Calculated properties

[HISS] Sc2Hf2Zr (space group R-3m): calculated band gap = 0.00 eV
[HSE06] NiCu, (001) film, about 12 Å thick, with Ru for the outermost Cu: calculated band gap = 0.00 eV
[HISS] Y5SiTe5 (space group C2/m): calculated band gap = 0.00 eV
[HSEsol] Sc5Ru4Pt (space group P4/mmm), (101) surface, 12.5 Å film: calculated band gap = 0.00 eV
[r2SCAN+D3(BJ)-ATM] AlCuCa (space group Pnma): calculated band gap = 0.00 eV
[HSE06] Zr3C2N, slab cut parallel to the (10-10) plane, film thickness ~8 Å, {211}-oriented with respect to the parent cubic axes, Si in place of the outermost C: calculated band gap = 0.00 eV
[PBE0-1/3+SOC] SrBa5SO5 (space group Cm): calculated band gap = 5.16 eV
[HSEsol] (001)-oriented GaNiYb surface (space group Pnma), thickness t = 14.7 Å: calculated band gap = 0.00 eV
[HSE06+D3(BJ)] SbSe2 (space group P-3m1), two-dimensional structure, 3 monolayers: calculated band gap = 0.00 eV
[HSE06] Lu2Pt (space group Pnma), (010) surface, 6.9 Å film: calculated band gap = 0.00 eV
[PBEsol] Li2EuGeS4 (space group I-42m), (100) surface, 16.2 Å film (remark: doubtful: the gap is so narrow that the bands may be crossed or inverted): calculated band gap = 0.07 eV; vs observed: bulk Li2EuGeS4 (tetragonal, I-42m): band gap 2.54 eV
[HSE06] (001)-oriented La2Mg surface (space group Cmcm), thickness t = 5.7 Å: calculated band gap = 0.00 eV
[LDA] CoPd3 (space group C2/m): calculated band gap = 0.00 eV
[HSE06] ilmenite-type ZnTiO3 (space group R-3), (10-11) surface, 12.5 Å film: calculated band gap = 4.68 eV; vs observed: bulk ZnTiO3 (R-3): band gap 3.06 eV
[r2SCAN] AlZn3 (space group R-3m): calculated band gap = 0.00 eV
[HSE06] YPd2Sn2 (space group P4/nmm), (100) surface, 8.8 Å film: calculated band gap = 0.00 eV